Formula & System & Method & Vertical position of H above the clean surface's outermost atoms [Å] & Nearest-neighbor H–Ru distance [Å] & Distance between H and its nearest H neighbour in the adsorbed layer [Å] & q$_{Bader}$(H) [e] \\
\hline
TS for inward diffusion of H at Ru(0001) & the most weakly bound atom of an adsorbed layer of 10.5 H atoms/nm² (6 per cell), with the others left on the surface, between its most stable site up to 2.15 Å deep and that 2.15 to 4.3 Å deep & rev-vdW-DF2 & -2.02 & 1.67 & 3.50 & -0.18 \\